Calculated properties

formula	system	functional	remark	C_Q (e²qQ/h) of ¹⁷O [MHz]
low-density amorphous InGaZnO4 (4.75 g/cm³)	O atom (bonded to 2 Ga and 1 Zn; 2.89 Å from the defect) at an O vacancy holding one H (charge -1; as H on metal; the missing O was bonded to 1 In, 2 Ga and 1 Zn; nearest metals Ga at 1.9 Å, Ga at 2.2 Å, In at 2.3 Å, Ga at 2.9 Å and Zn at 3.0 Å)	LAK on r²SCAN geometries	such values missed their lab check; a learned potential made the glass; metals trap two of the electrons, and in HSE06 such forms are almost never as stable as charge +1	4.45